{"compound": "amorphous indium-gallium oxide (2:1 In:Ga)", "system": "In atom (with a share of the trapped electrons; neighbours O at 2.16, 2.18, 2.18 and 2.21 Å; nearest metal In at 2.83 Å; 2.98 Å from the defect) at interstitial H (charge -1; as a hydroxyl; nearest metals In at 2.8 Å, In at 2.9 Å, Ga at 2.9 Å, In at 3.0 Å and In at 3.1 Å)", "method": "HSE06 on r²SCAN geometries", "remark": "such values missed their lab check, which had only other elements; a learned potential made the glass; metals trap two of the electrons, and in HSE06 such forms are almost never as stable as charge +1; includes a lasting rearrangement of the glass", "nuclear quadrupole interaction constant C_Q(¹¹⁵In) [MHz]": 243, "asymmetry parameter η of the electric field gradient tensor": 0.69}
{"compound": "amorphous indium-zinc oxide (2:1 In:Zn)", "system": "In atom (bonded to 6 O at 2.11 to 2.27 Å), sample 4, generated by quenching, no defect introduced", "method": "HSE06 on r²SCAN geometries", "remark": "such values missed their lab check, which had only other elements; a learned potential made the glass", "nuclear quadrupole interaction constant C_Q(¹¹⁵In) [MHz]": 181}